First-principles data

Q: What does PBEsol give for the (100) RbCrCl3 surface (space group C2/c, No. 15) (12.0 Å film) (remark: not the ground state)?
A: The surface formation energy is 0.1 J/m2.

Task: estimate the PBEsol result for the (110) Al2GeSe surface (space group I-42d, No. 122) (6.1 Å film).
Answer: surface formation energy 0.7 J/m2

Q: What does r2SCAN give for the (100) surface of YRh2B2C (space group I4/mmm) (3.7 Å film)?
A: The surface formation energy is 2.0 J/m2.

Task: estimate the HSE06 result for the (100) TiV2WN2 surface (space group Imm2, No. 44) (5.9 Å film) (remark: doubtful: it includes the strain energy of another functional's geometry).
Answer: surface formation energy 2.2 J/m2